Calculated properties

TaVSi2As2 (P4mm, no. 99) was studied in LDA, where its density of states within about 0.2 eV of the Fermi energy equals 0.250 states/eV per atom.